formula & space group & case & method & remark & result \\
\hline
gaseous AlMe(OMe)⁻ & - & singlet, anion of: methoxo(methyl)aluminium & ωB97X-D3(BJ) & - & Hirshfeld charge on Al -0.15 e; total Hirshfeld charge of the methyl group -0.39 e; Hirshfeld fragment charge of CH3O -0.45 e \\
free-standing (100) slab of polar orthorhombic (Pca21) Hf0.5Zr0.5O2 with 6 cation layers & - & c-axis polarization, plane-by-plane Hf/Zr alternation, top and bottom each with 1 NH in place of O per 26 Å² cell & HSE06 on r²SCAN+rVV10 geometries & not checked against measurements; sensitive to the arrangement of H; the k-mesh can miss a band edge & ionization energy at the positive polar face 6.07 eV; ionisation potential at the negatively polarised face 6.29 eV; EA (positive polar face) 2.14 eV; electron affinity (negative polarization face) 2.35 eV; theoretical VBM–CBM gap (counting any surface states) 3.9 eV \\
the transition state of the gas-phase reaction SiCl(CH3)3 + cyclo[OSiH2OSiH2OSiH2] → Si(CH3)3(OSiH2OSiH2OSiH2Cl) & - & singlet path; second reactant: a molecular model of a siloxane ring of three Si; surface modeled: silica & ωB97X-D3(BJ) & - & distance between the Si and Cl atoms of the bond being broken 2.41 Å; MBO of the breaking Si–Cl bond 0.62; distance between the Si and O atoms of the bond being broken 1.73 Å; MBO of the breaking Si–O bond 0.80; length of the forming Si–O bond 2.00 Å; Si–O Mayer bond order (forming bond) 0.47 \\
Al3Ti & No. 139 & off-center substitutional F at the Al site, Al 4d site, D0_22 structure & PBEsol & not checked against measurements & E_f − E_f,min for F sites, Al-rich limit bounded by zero native defect formation energy 2.27 eV; E_f − E_f,min for F sites, Ti-rich limit bounded by zero native defect formation energy 0.56 eV; formation energy relative to the most stable F site, at the midpoint of the chemical potential range 1.03 eV \\
Ta_4 cluster supported on a MoS2 monolayer & - & most stable cluster geometry obtained, surface reaction not included & PBEsol & the same calculation in r2SCAN+rVV10 missed its lab check; a much lower form may have been missed; rests on an intact structure that is metastable against reacting with the surface & fragmentation energy, N → 2 + 2 atoms, both fragments adsorbed 6.59 eV \\
CH2N(ads) on TiN(100) with N/Ti termination & - & - & rev-vdW-DF2 & this method missed its lab check & E_form (ref. CH4(g), NH3(g), H2(g)) 1.84 eV \\
Ru(0001) (clean surface) & - & (benzene)(1,3-cyclohexadiene)ruthenium adsorbed on a full inhibitor layer of aniline (bound by aniline → C6H6N* + ½ H2; 1.9 per nm²), supercell area of 1.57 nm² & rev-vdW-DF2//r²SCAN+rVV10 & not checked against measurements & adsorption energy of the intact molecule, negative when bound -0.87 eV \\
clean Cu(100) slab & - & etch step NF3(g) → F (on 2 Cu) + NF2 (on 3 Cu) (NF3 breaking its N-F bond), cell area 1.01 nm² & RPBE//r²SCAN+rVV10 & not checked against measurements & binding energy of the reactant on the surface before reaction (negative if bound) 0.36 eV; reaction energy from the separated reactants to the product -1.26 eV \\
wurtzite GaN with 8.33% B on the cation sublattice & - & (0001) film, -1% biaxial strain, one Ga44B4N48 SQS & LDA & not checked against measurements & static k value perpendicular to the c-axis at fixed strain 9.55; static dielectric tensor component ε33 at fixed strain 10.85 \\
AlN (wurtzite), Ca content 16.7% and Ti content 16.7% of cation sites & - & (0001) film, 0% biaxial strain, one Al32Ca8Ti8N48 SQS & LDA & not checked against measurements & longitudinal acoustic velocity along c (open circuit) 8.68 km s⁻¹ \\
gas-phase reaction In(NHtBu)3 → In(NHtBu)2 + NHtBu & - & - & PBE0-D3(BJ) & not checked against measurements & bond dissociation enthalpy (BDE) at 298 K 255.2 kJ mol⁻¹; ΔS_rxn at 298 K and 1 bar 199 J/(mol K) \\
fluorinated monoclinic ZrO2(-111) surface at a F coverage of 18.0 nm⁻² & - & ligand transfer F* + AlCl3 → Cl* + AlFCl2, which hands Cl to a top Zr atom (originally bonded to 5 F and 3 O), cell area 1.33 nm² & r²SCAN+rVV10 & the starting site has a lower form; the surface is metastable, as it has a lower form & Bader charge on the reacting Zr atom in the transition state 2.69 e; Bader charge on the reacting F atom in the transition state -0.86 e; Bader charge on the reacting Al atom in the transition state 2.53 e; Bader charge on the reacting Cl atom in the transition state -0.60 e \\
the gas-phase dissociative electron attachment e⁻ + Ir(acac) → Ir + acac⁻ & - & acac: acetylacetonato & r²SCAN-D4//ωB97X-D3(BJ) & not checked against measurements; includes a large, rough spin-orbit shift & thermochemical threshold Eth(0 K) 0.73 eV \\
amorphous In-Ga-Zn-O (In:Ga:Zn = 1:3:6) & - & O atom (neighbours Zn at 1.94 Å (which has 4 O), Zn at 1.95 Å (5 O), Zn at 1.97 Å (4 O), In at 2.08 Å (6 O)), pristine, quenched model 2 & HSE06 ΔSCF on r²SCAN geometries & not checked against measurements; a learned potential made the glass & ΔEB(O 1s) with respect to the pristine-film O average -0.43 eV \\
gaseous Cu(OiPr)⁺ & - & doublet, cation of: isopropoxocopper & ωB97X-D3(BJ) & - & copper–oxygen distance 1.883 Å \\
Sn-for-O substitution in a freestanding monolayer of SnO & - & - & r²SCAN+rVV10 & such values missed their lab check & (-1/-2) CTL above the VBM 2.69 eV; (-1/-2) CTL below the CBM 0.73 eV; (-1/-2) transition level referenced to vacuum -3.17 eV \\
the gas-phase reaction IrCp(CO)(NCMe) → IrCp(NCMe) + CO & - & NCMe: acetonitrile & PBE0-D3(BJ) & not checked against measurements & bond dissociation enthalpy (BDE) at 298 K 281.3 kJ mol⁻¹; ΔS_rxn at 298 K and 1 bar 171 J/(mol K) \\
GaN (wurtzite), Li content 12.5% and Zr content 25% of cation sites & - & stress-free, Ga30Zr12Li6N48 SQS supercell, one configuration & HSE06 & this method missed its lab check & theoretical VBM–CBM gap (counting any defect levels) 2.8 eV \\
Si4O5N2/Si(001) stack & - & Si atom (bonded to 1 H at 1.62 Å, 2 O at 1.70 Å and 2 Si at 2.36 to 2.42 Å; bonded to the added H; 0.6 Å into the Si from the interface) at interstitial H (charge -1; 1.4 Å into the Si from the interface) in a stack & HSE06 ΔSCF & atoms' shifts narrowly missed their lab check; one small model of the interface; the frozen core made Si's shifts 12% too large in test molecules & Si 2p binding energy shift with respect to the same atom without the defect -1.15 eV \\
amorphous In-Ga-Zn-O (In:Ga:Zn = 2:1:1) & - & O atom (bonded to 2 In, 1 Ga and 1 Zn; 3.50 Å from the defect) at interstitial H (charge -1; as a hydroxyl; nearest metals Ga at 2.5 Å, Ga at 2.6 Å, In at 2.7 Å, In at 2.7 Å and In at 2.8 Å) & r2SCAN & such values missed their lab check; a learned potential made the glass; metals trap two of the electrons, and in HSE06 such forms are almost never as stable as charge +1; includes a lasting rearrangement of the glass & C_Q (e²qQ/h) of ¹⁷O -2.94 MHz; EFG asymmetry parameter η 0.60 \\
InGaZnO4 & No. 10 & Si at the Ga position adjacent to a Zn-on-Ga antisite defect, Ga and Zn ordered in rows, charge 0, C1 symmetry, local vibrational mode: the 3rd highest of 4, mostly of atoms other than the defect's Si & r2SCAN & its lab check passed, but had no case like this & Δω_harm (²⁸Si→³⁰Si at defect Si) -1.7 cm^-1; ¹⁶O → ¹⁸O isotope shift of the harmonic frequency for an O atom 1.68 Å from the defect Si atom -9.8 cm^-1 \\
a C dangling bond (backed by three C, a C on a Si site of the top layer) near the interface of SiO2 on the polar faces of 4H-SiC (model 4) & - & 0.9 Å into the 4H-SiC from interface 1, the Si face, (0001), of 4H-SiC against SiO2, total charge 0, reaction: C• + H2 → C-H + H & r²SCAN+rVV10 & one path at one site in one model; the same calculation in HSE06 missed its lab check & energy of the initial state with respect to the neutral dangling bond plus free H2 0.00 eV; ETS − E(DB⁰) − E(H2, gas) 0.55 eV; EFS relative to neutral DB + H2(g) 0.44 eV; total-energy change from separated reactants to separated products 0.57 eV \\
a-Si3N4 with 4.3 NH2/nm² and 4.3 NH/nm² & - & reaction N-H* + SnCl4 → N-SnCl3* + HCl, supercell area 1.16 nm², p_gas = 10 Pa & transition-state theory on HSE06-D3(BJ)//r²SCAN+rVV10 & r2SCAN+rVV10 missed its lab check on sticking probabilities; its edge-sharing tetrahedra may be unusually reactive; one patch of a glass that a learned potential made; the saddle may be that of another motion; the slab has a lower form & Ea(from adsorbed state, 250 °C) in the Arrhenius rate law 0.65 eV; log10(k/s⁻¹) from the adsorbed state at 250 °C 7.2; log10 of the rate constant of the reverse reaction in s⁻¹ at 250 °C 12.8; log10 of the fraction of impinging molecules that react at 250 °C 0.0 \\
Al(CH3)3Cl(a) + MoCl3(a) → Al(CH3)2Cl(a) + Mo(CH3)Cl3(a) on a Mo(111) surface & - & - & harmonic transition-state theory on r²SCAN+rVV10//rev-vdW-DF2 & the same calculation in rev-vdW-DF2 missed its lab check on barriers; the barrier may be far too high, as the path may not begin at the reactant's lowest pose; only an estimate, as no saddle converged & log10 of the forward rate constant in site⁻¹ s⁻¹ at 200 °C and unit coverages -14.2; log10 of the forward rate constant in site⁻¹ s⁻¹ at 300 °C and unit coverages -9.5; log10 of the forward rate constant in site⁻¹ s⁻¹ at 400 °C and unit coverages -6.2; log10 kb (s⁻¹ per site, unit coverages) at 300 °C -19.1 \\